Simulation summary

Task: estimate the rev-vdW-DF2//r2SCAN+rVV10 result for the reaction H2S(g) → SH* + H* (dissociative adsorption) at two atoms of one trimer (bare As and bare As) on GaAs(111)B-2×2 free of foreign adsorbates (1.66 nm² cell) (remark: r2SCAN+rVV10 missed its lab check on barriers; other bonds change too).
Answer: reverse barrier height E_b,rev 0.16 eV

Task: estimate the r2SCAN-D4/SMD//B3LYP-D4 result for the aqueous cleavage of the Si-O bond of Si(CF₃)(OH)₂-OSiH₃ (a cluster model of a low-k film or a silane's monolayer) by H₃PO₄ (3 further explicit waters, etchant at 1 mol/L, associative path) (remark: this method missed its lab check).
Answer: Gibbs free energy of the reactant complex relative to the separated reactants at 25 °C 13.5 kJ mol⁻¹, Gibbs free energy of the first transition state (Si-O bond formation) relative to the separated reactants at 25 °C 27.4 kJ mol⁻¹, Gibbs energy change from the separated reactants to the first intermediate (adduct) at 25 °C 19.2 kJ mol⁻¹, free energy of intermediate 2 (an adduct) with respect to the isolated reactants at 25 °C 33.4 kJ mol⁻¹, ΔG‡ for Si-O bond cleavage via TS3 measured from the separated reactants at 25 °C 46.6 kJ mol⁻¹ and G(product complex) − G(separated reactants) at 25 °C 18.1 kJ mol⁻¹